Calculated properties

Formula & Symmetry & System & Theory & Remark & Substitution energy [eV] \\
\hline
Ga$_7$AlSb$_8$ & Amm2 & Zn$_\text{Ga}$ center (site 3 of 4), 1 of 14 replaced & HSE06 & doubtful: it includes the strain energy of another functional's geometry & 0.67 \\
Sr2ZnAsBi & P-1 & Ca substituting for Sr (3-fold site), 1 in 12 & PET-MAD-S 1.6 (machine-learned potential) & - & 0.20 \\
ZnWN$_2$ & P6$_3$mc & Ta$_\text{W}$ center, 1 of 8 replaced & r²SCAN & - & -1.09 \\
YSc$_2$N$_3$ & Cmcm & P$_\text{N}$ center (next to 2 Sc and 3 Y), 1 of 18 replaced & r²SCAN+D3(BJ) & - & 2.85 \\
Cu$_2$Al$_2$S$_3$Te & C2 & As$_\text{Te}$ center, 1 of 4 replaced & r²SCAN & - & 0.76 \\
CdZn3SeTe3 & R3m & Ga substituting for Cd, 1 in 4 & PET-MAD-S 1.6 (machine-learned potential) & - & 0.76 \\
Sc$_2$Hf$_3$NbN$_6$ & C2/m & S$_\text{N}$ center (site 1 of 2), 1 of 18 replaced & r²SCAN+SOC & doubtful: it includes the strain energy of another functional's geometry & 2.52 \\
BaSc$_4$Al$_5$ & P4/mmm & Ga$_\text{Al}$ center (site 3 of 3), 1 of 20 replaced & HSE06 & - & -0.22 \\
HfTi$_5$N$_4$O$_6$ & Cm & vanadium incorporated on the Ti sublattice (site 2 of 5), 1 of 15 replaced & r²SCAN & - & 2.16 \\
BeHgS2 & P-4m2 & Ga substituting for Be, 1 in 8 & LDA & doubtful: it includes the strain energy of another functional's geometry & 1.73 \\
Cs$_4$Cl$_3$Br & Cmmm & I$_\text{Cl}$ center (site 2 of 2), 1 of 12 replaced & r²SCAN & - & 0.79 \\
Cd$_2$Hg$_2$Zn$_3$Te$_7$ & Cm & As$_\text{Te}$ center (site 2 of 7), 1 of 21 replaced & r²SCAN & - & 1.20 \\
Y$_2$Sc$_3$InN$_6$ & P2/m & As$_\text{N}$ center (next to 4 Sc and 2 Y), 1 of 12 replaced & LDA & doubtful: it includes the strain energy of another functional's geometry & 4.01 \\
Pt3AuZn4 & P4/mmm & Ni substituting for Pt (site 2 of 2), 1 in 12 & SevenNet-0 (machine-learned potential) & - & 0.53 \\
CsCrI$_3$ & Pbcn & Cl$_\text{I}$ center (site 1 of 2), 1 of 24 replaced & PBEsol & - & -0.68 \\
Sr$_5$CaO$_6$ & C2/m & S$_\text{O}$ center (site 2 of 2), 1 of 24 replaced & vdW-DF & doubtful: it includes the strain energy of another functional's geometry & 2.65 \\
MnFeCo$_2$Ni$_4$ & P4/mmm & Ag$_\text{Co}$ center (next to 4 Mn and 8 Ni), 1 of 8 replaced & r²SCAN & - & 0.89 \\
Sr$_2$Pd$_3$ZnSi$_4$ & C222 & Pb$_\text{Si}$ center (site 3 of 3), 1 of 12 replaced & HSE06 & - & 0.11 \\
Na$_2$BSO$_4$F$_3$ & P$\bar{1}$ & Mg$_\text{Na}$ center (next to 3 F and 3 O), 1 of 8 replaced & PET-OMat-S (machine-learned potential) & - & -0.28 \\
SrSiO$_3$ & Pna2$_1$ & Sb$_\text{Si}$ center, 1 of 8 replaced & PBEsol & - & 6.40 \\
Zr$_2$MoGe$_2$ & P4/mbm & Ti$_\text{Zr}$ center, 1 of 12 replaced & r²SCAN & - & 0.56 \\
MnN & I4/mmm & As$_\text{Mn}$ center, 1 of 16 replaced & r²SCAN & - & 3.65 \\
In6PAs2Sb3 & P3m1 & N substituting for P, 1 in 4 & PBEsol & - & 1.90 \\
HfZrN$_2$ & Pmmn & Na$_\text{Hf}$ center, 1 of 8 replaced & PBEsol & - & 3.41 \\